DFT results

Compound; Space group; Theory; Remark; Result
H8Ni3P2O12; P21/c; HSE06; without LO-TO splitting; top zone-centre optical mode 3371 cm⁻¹
ThOI2; R3m; MS0; -; conduction-band effective mass 0.71 m_0
Al2Cu2AgPt3; Pmmm; r2SCAN; -; volume 14.1 Å3/atom
MgNi5As; P4/mmm; PBEsol; -; D(E) averaged from about 0.2 eV below to about 0.2 eV above E_F 0.924 states/eV per atom